Calculated properties

* aqueous [Ni(C2H2N3)(C2H3N3)(H2O)4]⁺, octahedral, triplet, ligand bound by 2 ring N, protonated at ring N; ligand, in any protonation state: 1,2,4-triazole: B3LYP-D4/C-PCM with no outer waters largest harmonic wavenumber 3827 cm^-1